First-principles data

1. cyclo[CH2CH2CH2CH2CH2CH2CHCH] adsorbed on Ru(0001): detailed balance with unit sticking on r2SCAN+rVV10//rev-vdW-DF2 (remark: the same calculation in rev-vdW-DF2 missed its lab check on binding energies) log10 of the desorption rate constant in s⁻¹ (200 °C) -6.0, log10 of the desorption rate constant in s⁻¹ (300 °C) -1.8, log10 of the desorption rate constant in s⁻¹ (400 °C) 1.1
2. a-InGaZnO4 at a low density of 5.53 g/cm³, O atom (bonded to 3 In and 1 Zn; 3.10 Å from the defect) at an O vacancy (charge +2; the missing O was bonded to 1 In, 1 Ga and 2 Zn; nearest metals Ga at 2.4 Å, In at 2.5 Å, Zn at 2.5 Å, Zn at 2.8 Å and Ga at 3.2 Å): HSE06 on r2SCAN geometries (remark: such values missed their lab check; a learned potential made the glass) quadrupole coupling C_Q of ¹⁷O 2.33 MHz
3. a (101) superlattice of rutile TiO2 and HfO2, 1 and 1 cation planes in turn, stress-free, space group Pc, the ideal rutile cell's axes: LDA (remark: not checked against measurements; the cell is polar, so this may be a frozen ferroelectric's response; undoped rutile TiO2 comes out much too soft) ionic polarization from formal charges 13.0 μC/cm²
4. one H2O molecule on free-standing graphene with a ten-atom hole (two fused rings) whose 8 rim atoms each carry one H: rev-vdW-DF2 on r2SCAN+rVV10 geometries (remark: r2SCAN+rVV10 missed its lab check on the few such cases measured; partly strain, at r2SCAN+rVV10's lattice constant; only a gas that has settled in a well meets a barrier) energy relative to the free gas (at the transition state for passing through) -0.052 eV
5. gaseous phosphoryl chloride (POCl3), Cl atom (bonded to P; one of 3 alike), single molecule in vacuum: r2SCAN+rVV10 bond length Cl-P 2.00 Å
6. amorphous In-Ga-Zn oxide (In:Ga:Zn = 1:3:2), O atom (bonded to 2 Ga and 1 Zn; 3.36 Å from the defect) at interstitial H (charge +1; as a hydroxyl; nearest metals Zn at 2.2 Å, Zn at 2.4 Å, Ga at 2.4 Å, Zn at 2.5 Å and Zn at 2.5 Å): r2SCAN (remark: such values missed their lab check; a learned potential made the glass) quadrupole coupling C_Q of ¹⁷O 4.47 MHz, field-gradient asymmetry η 0.67
7. monoclinic (P21/c) HfO2 with Nb on 12.5% of the cation sites and N on 6.25% of the anion sites, stress-free, one quasi-random Hf28Nb4O60N4 cell: r2SCAN+rVV10 (remark: not checked against measurements) energy relative to the polar Pca21 phase -55.7 meV per formula unit
8. β-Si3N4 (P63/m), P on Si's site, charge -2, spin 1/2, about C1 symmetry, nucleus: Si with 4 N at 1.73 to 1.74 Å, 5.55 Å from the atom with the most spin: HSE06 (remark: this charge is never the stable one; the isotropic part lacks core polarization) isotropic ²⁹Si hyperfine coupling a -5.55 MHz, axial ²⁹Si hyperfine coupling b (A∥ = a + 2b) -0.20 MHz
9. bare C54-TiSi2(001), RuO4 adsorbed, 1.57 nm² cell, gas at 10 Pa: transition-state theory on optB88-vdW//r2SCAN+rVV10 (remark: not checked against measurements; includes a rearrangement of the surface; the adsorbed molecule has a nearly broken bond; the slab has a lower form) log10 of the equilibrium fractional coverage by the intact molecule, ignoring reactions (250 °C) 0.0
10. wz-Zn0.67Mg0.33O alloyed with S at an anion fraction of 2.08%, cell and ions relaxed to zero stress, single Zn32Mg16O47S SQS cell: PBEsol (remark: the same calculation in r2SCAN+rVV10 missed its lab check) optical permittivity perpendicular to c 4.15, optical permittivity along c 4.25
11. H2O adsorbed on hydroxylated wurtzite ZnO(0001), with 5.6 bridging OH per nm², coverage 0.92 per nm², intact: RPBE-D3//r2SCAN+rVV10 (remark: not checked against measurements; the slab has an unscreened polarization field; a bond of the surface opens) adsorption energy (negative if bound) -1.22 eV
12. AlMe3 adsorbed on zinc-blende ZnS(110), with one H2S for each top Zn, a third of them split into SH and H, adsorbed as the whole molecule, 0.82 per square nanometre: r2SCAN+rVV10 in VASP (remark: not checked against measurements; counts from the monomer, though the vapour can be largely dimers) adsorption energy (negative if bound) -0.98 eV